Computed values

BaGe3SiO9 (#188), (11-22) slab by r2SCAN => ionization energy 6.46 eV